DFT results

Task: estimate the r²SCAN result for CHf2N2Ti in Imm2, orthorhombic (+1.5% (001) biaxial strain).
Answer: volume per atom 11.5 Å³ per atom

Q: What does r2SCAN+rVV10 give for ScPbSbBr2 in P-6m2?
A: The volume per atom is 43.6 Å³ per atom.